DFT results

AlN (P63mc) with As on 2.78% of the N sites (1.3×10²¹ cm⁻³), periodic array of neutral dopants, at the undoped r2SCAN lattice, no spin-orbit coupling; r2SCAN (remark: not checked against measurements); relative conduction band velocity at E_F assuming one electron per dopant (doped over undoped, with the dopant-array band-folding correction) 0.95; retained spectral weight (unfolded conduction band, at the level for 1 electron/dopant) 72 %; contribution of arsenic orbitals to the conduction band at the hypothetical Fermi surface for one electron per dopant 1.0 %; host CB weight on the substitution site before doping (at E_F for one electron per dopant) 1.0 %
c-BN:O (F-43m) with O_N on 6.25% of N sites, 5.3×10²¹ cm⁻³, non-SOC calculation, ordered array of neutral impurities, host at its undoped r2SCAN lattice constants; TASK on r2SCAN geometries (remark: not checked against measurements; the mass is rough, as the band is strongly mixed); ratio of doped to pristine band group velocity at the Fermi level, with supercell folding corrected for 1.01
Hf-doped Zn2SnO4 (P4122), 12.5% Hf_Sn, 1.5×10²¹ cm⁻³, non-SOC calculation, ordered array of neutral impurities, host at its undoped r2SCAN lattice constants; TASK on r2SCAN geometries (remark: not checked against measurements); relative conduction band velocity at E_F assuming one electron per dopant (doped over undoped, with the dopant-array band-folding correction) 1; retained spectral weight (unfolded conduction band, at the level for 1 electron/dopant) 95 %; contribution of hafnium orbitals to the conduction band at the hypothetical Fermi surface for one electron per dopant 0.7 %; host CB weight on the substitution site before doping (at E_F for one electron per dopant) 3.1 %
α-Ga2O3:Si (R-3c) with Si_Ga on 6.25% of Ga sites, 2.6×10²¹ cm⁻³, non-SOC calculation, ordered array of neutral impurities, host at its undoped r2SCAN lattice constants; HSE06 on r2SCAN geometries (remark: not checked against measurements); ratio of doped to pristine band group velocity at the Fermi level, with supercell folding corrected for 1.02; spectral weight of the unfolded band at the Fermi surface 97 %; Si-projected weight of the band at E_F 1.4 %; wavefunction weight of the undoped band on the replaced atom at k_F 3.2 %
MgZnO2 (Pmc21) with 12.5% of the Mg sites occupied by In (2.6×10²¹ cm⁻³), chemically ordered alloy, periodic neutral impurities, r2SCAN lattice of the undoped host, spin-orbit coupling neglected; TASK on r2SCAN geometries (remark: not checked against measurements; the mass is rough, as the band is strongly mixed); ratio of doped to pristine band group velocity at the Fermi level, with supercell folding corrected for 0.86
Si3Ge (P-4m2) with Ga on 0.521% of the Si sites (1.9×10²⁰ cm⁻³), ordered alloy, periodic array of neutral dopants, site beside 2 Si and 2 Ge, at the undoped r2SCAN lattice, site symmetry mm2, no spin-orbit coupling; LAK on r2SCAN geometries (remark: not checked against measurements; another form is close in energy, and other methods may prefer it); ratio of doped to pristine band group velocity at the Fermi level, with supercell folding corrected for 0.97; spectral weight of the unfolded band at the Fermi surface 75 %; Ga-projected weight of the band at E_F 3.6 %; wavefunction weight of the undoped band on the replaced atom at k_F 0.3 %
2H-MoTe2 (P63/mmc) with V on 4.17% of the Mo sites (5.4×10²⁰ cm⁻³), bulk layered crystal, periodic array of neutral dopants, at the undoped r2SCAN+rVV10 lattice, no spin-orbit coupling; TASK on r2SCAN+rVV10 geometries (remark: not checked against measurements; the mass is rough, as the band is strongly mixed); ratio of doped to pristine band group velocity at the Fermi level, with supercell folding corrected for 0.79
GaN (P63mc) with Hf on 6.25% of the Ga sites (2.7×10²¹ cm⁻³), periodic array of neutral dopants, at the undoped r2SCAN lattice, no spin-orbit coupling; r2SCAN (remark: not checked against measurements; the mass is rough, as the band is strongly mixed); ratio of doped to pristine band group velocity at the Fermi level, with supercell folding corrected for 0.86
GaAs:Ca (F-43m, N_Ca = 6.9×10²⁰ cm⁻³, 3.12% of Ga sites), non-SOC calculation, ordered array of neutral impurities, host at its undoped r2SCAN lattice constants; TASK on r2SCAN geometries (remark: not checked against measurements; the mass is rough, as the band is strongly mixed); ratio of doped to pristine band group velocity at the Fermi level, with supercell folding corrected for 0.73
BAs:Ge (F-43m, N_Ge = 5.7×10²⁰ cm⁻³, 1.56% of As sites), non-SOC calculation, ordered array of neutral impurities, host at its undoped r2SCAN lattice constants; HSE06 on r2SCAN geometries (remark: not checked against measurements); ratio of doped to pristine band group velocity at the Fermi level, with supercell folding corrected for 0.98; spectral weight of the unfolded band at the Fermi surface 94 %; Ge-projected weight of the band at E_F 3.4 %; wavefunction weight of the undoped band on the replaced atom at k_F 0.9 %
GaP (space group F-43m) doped with Si to 1.5×10²¹ cm⁻³ (6.25% substitution of Ga), non-SOC calculation, ordered array of neutral impurities, host at its undoped r2SCAN lattice constants; HSE06 on r2SCAN geometries (remark: not checked against measurements); ratio of doped to pristine band group velocity at the Fermi level, with supercell folding corrected for 1; spectral weight of the unfolded band at the Fermi surface 89 %; Si-projected weight of the band at E_F 6.8 %; wavefunction weight of the undoped band on the replaced atom at k_F 3.8 %
C2/m β-Ga2O3 with 1.67% P substitution on the Ga sublattice (6.3×10²⁰ dopants/cm³), periodically repeated neutral dopants, site with 4 O neighbors and point symmetry m, r2SCAN lattice constants of the pristine host, no SOC; TASK on r2SCAN geometries (remark: not checked against measurements); ratio of doped to pristine band group velocity at the Fermi level, with supercell folding corrected for 1; spectral weight of the unfolded band at the Fermi surface 98 %; P-projected weight of the band at E_F 0.4 %; wavefunction weight of the undoped band on the replaced atom at k_F 0.8 %
heavily Cl-doped γ-InSe (R3m), [Cl] = 5.3×10²⁰ cm⁻³ (3.12% of Se sites), bulk layered compound, periodically repeated neutral dopant, 3-fold In-coordinated site in the top half of its layer along z, undoped r2SCAN+rVV10 lattice parameters, scalar-relativistic; r2SCAN on r2SCAN+rVV10 geometries (remark: not checked against measurements); ratio of doped to pristine band group velocity at the Fermi level, with supercell folding corrected for 0.94; spectral weight of the unfolded band at the Fermi surface 95 %; Cl-projected weight of the band at E_F 2.8 %; wavefunction weight of the undoped band on the replaced atom at k_F 1.1 %
3C-SiC (F-43m) with Mn on 3.12% of the Si sites (1.5×10²¹ cm⁻³), periodic array of neutral dopants, at the undoped r2SCAN lattice, no spin-orbit coupling; r2SCAN (remark: not checked against measurements); relative conduction band velocity at E_F assuming one electron per dopant (doped over undoped, with the dopant-array band-folding correction) 0.84; retained spectral weight (unfolded conduction band, at the level for 1 electron/dopant) 75 %; contribution of manganese orbitals to the conduction band at the hypothetical Fermi surface for one electron per dopant 21 %; host CB weight on the substitution site before doping (at E_F for one electron per dopant) 2.3 %
hexagonal GaN (P63mc) with Sc substituting for 2.78% of the Ga atoms (1.2×10²¹ cm⁻³), non-SOC calculation, ordered array of neutral impurities, host at its undoped r2SCAN lattice constants; HSE06 on r2SCAN geometries (remark: not checked against measurements); relative conduction band velocity at E_F assuming one electron per dopant (doped over undoped, with the dopant-array band-folding correction) 0.99; retained spectral weight (unfolded conduction band, at the level for 1 electron/dopant) 98 %; contribution of scandium orbitals to the conduction band at the hypothetical Fermi surface for one electron per dopant 0.9 %; host CB weight on the substitution site before doping (at E_F for one electron per dopant) 1.0 %
2H-WSe2 (P63/mmc) with a substitutional O_Se density of 6.7×10²⁰ cm⁻³ (2.08% of the Se sublattice), neutral dopants periodically arranged in the layered bulk, cell fixed to the undoped r2SCAN+rVV10 one, spin-orbit interaction omitted; HSE06 on r2SCAN+rVV10 geometries (remark: not checked against measurements); relative conduction band velocity at E_F assuming one electron per dopant (doped over undoped, with the dopant-array band-folding correction) 0.96; retained spectral weight (unfolded conduction band, at the level for 1 electron/dopant) 92 %; contribution of oxygen orbitals to the conduction band at the hypothetical Fermi surface for one electron per dopant 0.2 %; host CB weight on the substitution site before doping (at E_F for one electron per dopant) 0.5 %
AlAs (F-43m) with Cd on 3.12% of the Al sites (6.8×10²⁰ cm⁻³), periodic array of neutral dopants, at the undoped r2SCAN lattice, no spin-orbit coupling; LAK on r2SCAN geometries (remark: not checked against measurements; the mass is rough, as the band is strongly mixed); ratio of doped to pristine band group velocity at the Fermi level, with supercell folding corrected for 0.95
GaSb:C (F-43m, N_C = 2.7×10²⁰ cm⁻³, 1.56% of Sb sites), ordered neutral dopants, r2SCAN+rVV10 lattice parameters of the pristine host, spin-orbit coupling neglected; LAK on r2SCAN geometries (remark: not checked against measurements); ratio of doped to pristine band group velocity at the Fermi level, with supercell folding corrected for 0.98; spectral weight of the unfolded band at the Fermi surface 97 %; C-projected weight of the band at E_F 0.5 %; wavefunction weight of the undoped band on the replaced atom at k_F 1.2 %
I-substituted ZnO (P63mc, O-site dopant fraction 1.39%, dopant density 5.9×10²⁰ cm⁻³), non-SOC calculation, ordered array of neutral impurities, host at its undoped r2SCAN lattice constants; r2SCAN (remark: not checked against measurements); ratio of doped to pristine band group velocity at the Fermi level, with supercell folding corrected for 1; spectral weight of the unfolded band at the Fermi surface 97 %; I-projected weight of the band at E_F 0.9 %; wavefunction weight of the undoped band on the replaced atom at k_F 0.8 %
AlAs (F-43m) with C on 1.56% of the As sites (3.4×10²⁰ cm⁻³), periodic array of neutral dopants, at the undoped r2SCAN lattice, no spin-orbit coupling; r2SCAN (remark: not checked against measurements); ratio of doped to pristine band group velocity at the Fermi level, with supercell folding corrected for 0.98; spectral weight of the unfolded band at the Fermi surface 97 %; C-projected weight of the band at E_F 0.9 %; wavefunction weight of the undoped band on the replaced atom at k_F 1.3 %
rutile GeO2 (P42/mnm) containing 1.5×10²¹ cm⁻³ substitutional Cl on O sites (2.08% site fraction), non-SOC calculation, ordered array of neutral impurities, host at its undoped r2SCAN lattice constants; LAK on r2SCAN geometries (remark: not checked against measurements); ratio of doped to pristine band group velocity at the Fermi level, with supercell folding corrected for 0.99; spectral weight of the unfolded band at the Fermi surface 93 %; Cl-projected weight of the band at E_F 2.0 %; wavefunction weight of the undoped band on the replaced atom at k_F 0.9 %
c-SrTiO3:Ge (Pm-3m) with Ge_Ti on 6.25% of Ti sites, 1.0×10²¹ cm⁻³, non-SOC calculation, ordered array of neutral impurities, host at its undoped r2SCAN lattice constants; LAK on r2SCAN geometries (remark: not checked against measurements); relative conduction band velocity at E_F assuming one electron per dopant (doped over undoped, with the dopant-array band-folding correction) 0.97; retained spectral weight (unfolded conduction band, at the level for 1 electron/dopant) 77 %; contribution of germanium orbitals to the conduction band at the hypothetical Fermi surface for one electron per dopant 0.1 %; host CB weight on the substitution site before doping (at E_F for one electron per dopant) 6.1 %
3C-SiC (F-43m) with Ti on 3.12% of the Si sites (1.5×10²¹ cm⁻³), periodic array of neutral dopants, at the undoped r2SCAN lattice, no spin-orbit coupling; LAK on r2SCAN geometries (remark: not checked against measurements); relative conduction band velocity at E_F assuming one electron per dopant (doped over undoped, with the dopant-array band-folding correction) 0.87; retained spectral weight (unfolded conduction band, at the level for 1 electron/dopant) 83 %; contribution of titanium orbitals to the conduction band at the hypothetical Fermi surface for one electron per dopant 20 %; host CB weight on the substitution site before doping (at E_F for one electron per dopant) 2.3 %
rutile GeO2 (P42/mnm) containing 2.2×10²¹ cm⁻³ substitutional Zr on Ge sites (6.25% site fraction), non-SOC calculation, ordered array of neutral impurities, host at its undoped r2SCAN lattice constants; HSE06 on r2SCAN geometries (remark: not checked against measurements); relative conduction band velocity at E_F assuming one electron per dopant (doped over undoped, with the dopant-array band-folding correction) 0.90; retained spectral weight (unfolded conduction band, at the level for 1 electron/dopant) 78 %; contribution of zirconium orbitals to the conduction band at the hypothetical Fermi surface for one electron per dopant 6.9 %; host CB weight on the substitution site before doping (at E_F for one electron per dopant) 3.4 %